Computed values

transition structure for NiH(SH)(CO)₃ formation from Ni(CO)₃ and H₂S by gas-phase oxidative addition, reaction path with spin multiplicity 1 by ωB97X-D3(BJ) => length of the breaking S–H bond 3.02 Å, Mayer bond order of the scissile sulfur–hydrogen bond 0.00, length of the developing nickel–sulfur bond 2.34 Å, Ni–S Mayer bond order (forming bond) 0.71, length of the developing nickel–hydrogen bond 1.45 Å, Ni–H Mayer bond order (forming bond) 0.74